Computed values

Q: What does r2SCAN give for Be on Si's site at the Si core of the basal 30° Shockley partial in SiC in P63mc (4H polytype, Burgers vector 1/3⟨1-100⟩, line along ⟨11-20⟩, glide plane (0001), core structure: glide set, with its core atoms paired along the line, one defect per 12.3 Å of line)?
A: The distance from Be to its nearest atom (at the core, charge 0) is 1.76 Å, the Löwdin charge of Be (at the core, charge 0) is 1.49 e, the distance of its best site from the core's centre (charge 0) is 0.5 Å and the excess Voronoi volume of its best site in the clean core (charge 0) is 11.6 %.